Calculated properties

amorphous hydrogenated silicon nitride (SiN:H) with 20 atomic percent hydrogen (simulation cell Si$_{44}$N$_{62}$H$_{26}$), reaction Si-H + HF → Si-F + H2 of one molecule with one Si-H bond, at one 1.49 Å bond picked as typical, with the attacked Si bonded to 1 H and 3 N, and the leaving H to 1 Si, in the product; r2SCAN+rVV10 (remark: the glass is a bond-switching model); distance from the molecule-derived F to the attacked Si site 1.63 Å
hydrogenated a-Si containing 10 atomic percent hydrogen (represented by H$_{12}$Si$_{108}$), reaction Si-H + HF → Si-F + H2 of one molecule with one Si-H bond, at one 1.5 Å bond picked for a low product, with the attacked Si bonded to 1 H and 3 Si, and the leaving H to 1 Si, in the product; r2SCAN+rVV10 (remark: a learned potential made the glass); distance from the molecule-derived F to the attacked Si site 1.63 Å